{"formula": "amorphous indium gallium zinc oxide with an atomic ratio of In:Ga:Zn = 4:1:1", "case": "O atom (bonded to 2 In, 1 Ga and 1 Zn; 2.85 Å from the defect) at an O vacancy holding one H (charge +1; as H on metal; the missing O was bonded to 2 In, 1 Ga and 1 Zn; nearest metals In at 2.1 Å, Ga at 2.1 Å, In at 2.2 Å, Zn at 2.4 Å and Zn at 3.4 Å)", "xc": "LAK on r2SCAN geometries", "remark": "such values missed their lab check; a learned potential made the glass", "quadrupole coupling C_Q of ¹⁷O [MHz]": -4.13}